Calculated properties

Formula, Space group, System, Theory, Remark, Result
Sc6As2PSe3, C2/m, +1.2% uniaxial strain along [100], HSE03, -, density of states N(E) averaged over approximately EF ± 0.4 eV 0.345 states/eV per atom; E_strain 1.310 meV per atom; tension-positive uniaxial stress 1.783 GPa
thallium gallium fluoride TlGaF6, R-3, -, r2SCAN meta-GGA, -, mean electronic dielectric constant ε∞ 2.554; directionally averaged long-wavelength refractive index 1.598; linear birefringence (e-ray index minus o-ray index) 0.023
SnSi5C6, P3m1, -, PET-OMat-S+D3(BJ) (machine-learned potential), -, polycrystalline shear modulus in the Voigt-Reuss-Hill approximation 159.1 GPa; E_Hill 375.0 GPa; C11 415.6 GPa; C12 96.55 GPa; C13 57.15 GPa; C33 499.9 GPa
magnesium ruthenium silver silicide MgRuAgSi, F-43m, -, DFT (PBEsol), without LO-TO splitting, highest Γ-point phonon frequency 313 cm^-1
Hf-Ti-Au compound HfTiAu2, P4mm, -0.75% biaxial strain parallel to (001), r2SCAN meta-GGA, -, lowest ω_opt(Γ) (< 0 if imaginary) 97.97 cm^-1
lanthanum palladium antimonide LaPdSb, F-43m, -, HSE06 hybrid DFT, -, formation energy -1.38 eV atom⁻¹
scandium zirconium vanadium arsenide ScZrV2As2, I4mm, -, DFT (PBEsol), -, formation energy -0.95 eV atom⁻¹
Cd2STe, Pmn21, pressure: 1.5 GPa, DFT-LDA, -, average volume per atom 27.5 Å3/atom
La-Zn compound La3Zn2, Immm, -, r2SCAN meta-GGA, -, crystal density 6.437 g/cc; average nearest-neighbour interatomic distance 2.999 Å; unit cell dimension a 5.028 Å; b-axis lattice constant 7.054 Å; unit-cell edge length c 7.965 Å; avg. NN distance at the Zn site (9 neighbors) 3.207 Å
titanium niobium silicide Ti3Nb3Si4, Amm2, -, PET-OMAD-S (machine-learned potential), -, polycrystalline shear modulus in the Voigt-Reuss-Hill approximation 102.1 GPa; E_Hill 252.2 GPa; Poisson's ratio νH in the Hill approximation 0.236; polycrystalline longitudinal sound velocity 7.103 km s⁻¹; vt (polycrystal) 4.178 km s⁻¹; ΘD (elastic) 556.7 K
Rh-Cu-Al compound RhCu2Al2, P3m1, -, HSE06 hybrid DFT, -, average volume per atom 14.5 Å3/atom
tantalum niobium nitride TaNbN2, P-6, -, DFT (PBEsol), -, incompressibility 320 GPa